Computed values

At the MS2 level, orthorhombic ordered W₀.₅Mo₀.₅C (space group Pmm2, no. 25) (+1.6% uniaxial strain along [010]) shows a density of states within about 0.2 eV of the Fermi energy of 0.178 states/eV per atom and a ⟨vF⟩ of 4.784 10⁵ m/s.
At the DFT-PBE level, rhombohedral In₅Bi₃ (space group R3m, no. 160) (on the lattice of Bi3Sb5) shows a density of states within about 0.2 eV of the Fermi energy of 0.557 states/eV per atom.
According to DFT-PBE, hexagonal ScTaCO (space group P6̄m2, no. 187) has a density of states within about 0.2 eV of the Fermi energy of 0.143 states/eV per atom.
According to DFT-PBE, VSi (space group Amm2) (-0.5% uniaxial strain along [001]) has a density of states within about 0.2 eV of the Fermi energy of 0.562 states/eV per atom and a ⟨vF⟩ of 4.343 10⁵ m/s.
According to DFT-r2SCAN, monoclinic ordered Si₀.₅Ge₀.₁₂₅Sn₀.₃₇₅ (space group Cm, no. 8) has a density of states within about 0.2 eV of the Fermi energy of 0.086 states/eV per atom.
According to DFT-PBEsol, rhombohedral Li₂AuPtCd₄ (space group R3m, no. 160) has a density of states within about 0.2 eV of the Fermi energy of 0.260 states/eV per atom.
According to vdW-DF, cubic Li₂RhAl (space group F4̄3m, no. 216) (+1.2% uniaxial strain along [110]) has a density of states within about 0.2 eV of the Fermi energy of 0.350 states/eV per atom, a ⟨vF⟩ of 7.455 10⁵ m/s, a strain energy of 0.755 meV/atom and a tension-positive uniaxial stress of 1.292 GPa.
At the LDA (VWN) level, HfTaC2 (space group R-3m) shows a density of states within about 0.2 eV of the Fermi energy of 0.280 states/eV per atom and a ⟨vF⟩ of 7.396 10⁵ m/s.
According to LDA (VWN), tetragonal NbNiCo₂ (space group P4/mmm, no. 123) has a density of states within about 0.2 eV of the Fermi energy of 0.787 states/eV per atom, a ⟨vF⟩ of 2.261 10⁵ m/s, a spin polarization near EF of -36.21 % and a maximum local spin moment of 0.326 μ_B.
According to DFT-PBE, cubic PtGe (space group F4̄3m, no. 216) has a density of states within about 0.2 eV of the Fermi energy of 0.439 states/eV per atom and a ⟨vF⟩ of 9.142 10⁵ m/s.
At the PBE+D3(BJ) level, trigonal NbAsI (space group P3m1, no. 156) shows a density of states within about 0.2 eV of the Fermi energy of 0.778 states/eV per atom and a ⟨vF⟩ of 3.601 10⁵ m/s.
At the DFT-PBE level, cubic Fe₄Co₃Ni (space group Im3̄m, no. 229) (+2% uniaxial strain along [111], other dimensions held) shows a density of states within about 0.2 eV of the Fermi energy of 1.059 states/eV per atom, a spin polarization near EF of -71.81 %, a maximum local spin moment of 2.781 μ_B, a strain energy of 4.223 meV/atom and a tension-positive uniaxial stress of 6.095 GPa.